First-principles data

With DFT-PBEsol, we obtain for the band of the symmetric Si-C stretch of CH3 bonded to Si (one mode per cell) at the reacting site after the step Hf-O-H* + SiMe3(NMe2) → Hf-O-SiMe3* + HNMe2 (earlier: HfCl4 binds at O-H and loses Cl as HCl, then H2O replaces the grafted group's Cl with OH, releasing HCl (three times)) on α-cristobalite SiO2(101) with 4.9 single silanols per nm² (1.6 nm² cell) (remark: such values missed their lab check in r2SCAN+rVV10; another conformer than in r2SCAN+rVV10; the product may have lower forms) a band position (harmonic approximation) of 621 cm⁻¹.